{"formula": "Bi3SbSeTe5", "sg": "Cm", "case": "(100) biaxial strain, ε = -1%", "xc": "GFN1-xTB (tight binding)", "strain energy [meV per atom]": 1.144, "direction-averaged in-plane stress σip (positive for tension) [GPa]": -0.622}
{"formula": "indium gallium aluminum nitride (In4GaAlN6)", "sg": "Cm", "case": "uniaxial strain ε = +1% along [001]", "xc": "GFN1-xTB (tight binding)", "strain energy [meV per atom]": 0.376, "uniaxial normal stress (compression negative) [GPa]": 0.762}
{"formula": "AsPN2Cl4", "sg": "Cm", "case": "uniaxial strain ε = +4.5% along [010]", "xc": "PET-MAD-S 1.6+D3(BJ) (machine-learned potential)", "strain energy [meV per atom]": 1.437, "uniaxial normal stress (compression negative) [GPa]": 0.431}
{"formula": "TiSiO4", "sg": "Cmmm", "case": "(001) biaxial strain, ε = +1.5%", "xc": "PET-MAD-S 1.6 (machine-learned potential)", "strain energy [meV per atom]": 5.515, "direction-averaged in-plane stress σip (positive for tension) [GPa]": 6.229}
{"formula": "Hg3S2Te", "sg": "C2", "case": "(100) biaxial strain, ε = +3.6%", "xc": "PBE+D3(BJ)", "strain energy [meV per atom]": 8.109, "direction-averaged in-plane stress σip (positive for tension) [GPa]": 1.224}
{"formula": "Pb3S2Se", "sg": "P-3m1", "case": "uniaxial strain ε = +1.5% along [0001]", "xc": "SevenNet-0 (machine-learned potential)", "strain energy [meV per atom]": 0.696, "uniaxial normal stress (compression negative) [GPa]": 0.536}
{"formula": "LaPd3Se4", "sg": "Pm-3n", "case": "-1.5% biaxial strain in the (110) plane", "xc": "PET-MAD-S 1.6 (machine-learned potential)", "strain energy [meV per atom]": 3.336, "direction-averaged in-plane stress σip (positive for tension) [GPa]": -1.642}
{"formula": "ordered Sn0.5Ge0.125Si0.375", "sg": "Pmm2", "case": "(010) biaxial strain, ε = -1.2%", "xc": "PBE", "strain energy [meV per atom]": 3.053, "direction-averaged in-plane stress σip (positive for tension) [GPa]": -1.338}
{"formula": "tantalum silicide (Ta2Si)", "sg": "I4/mcm", "case": "(100)-plane biaxial strain: +2%, cell clamped out of plane", "xc": "PBEsol", "remark": "doubtful: it includes the strain energy of another functional's geometry", "strain energy [meV per atom]": -1.810}
{"formula": "wurtzite GaAs", "sg": "P63mc", "case": "+4.5% shear strain between [11-20] and [1-100]", "xc": "PBEsol", "strain energy [meV per atom]": 6.094, "shearing stress [GPa]": 1.880}
{"formula": "Zn2SiO4", "sg": "I-42d", "case": "+6.75% shear, axes [110] and [001]", "xc": "PBE", "strain energy [meV per atom]": 11.09, "shearing stress [GPa]": 4.438}
{"formula": "SrPbTi2O6", "sg": "P4/mmm", "case": "+2.4% biaxial strain in the (001) plane, other dimensions held", "xc": "PET-OMAD-S (machine-learned potential)", "strain energy [meV per atom]": 16.73, "direction-averaged in-plane stress σip (positive for tension) [GPa]": 8.852}
{"formula": "barium strontium niobium oxide (BaSr2Nb3O9)", "sg": "P4/mmm", "case": "(001) biaxial strain, ε = -2.25%", "xc": "PET-MAD-S 1.6 (machine-learned potential)", "strain energy [meV per atom]": 17.67, "direction-averaged in-plane stress σip (positive for tension) [GPa]": -9.927}
{"formula": "HgO", "sg": "P3221", "case": "-0.75% uniaxial strain along [1-100]", "xc": "PBEsol+D3(BJ)-ATM", "strain energy [meV per atom]": 0.122, "uniaxial normal stress (compression negative) [GPa]": -0.290}
{"formula": "hcp Cu", "sg": "P63/mmc", "case": "+0.75% biaxial strain in the (10-10) plane", "xc": "SevenNet-l3i5 (machine-learned potential)", "strain energy [meV per atom]": 0.789, "direction-averaged in-plane stress σip (positive for tension) [GPa]": 1.419}
{"formula": "ordered Ga0.2Al0.8P", "sg": "R3m", "case": "(0001) biaxial strain, ε = +3%", "xc": "PET-OMat-S (machine-learned potential)", "strain energy [meV per atom]": 20.32, "direction-averaged in-plane stress σip (positive for tension) [GPa]": 4.974}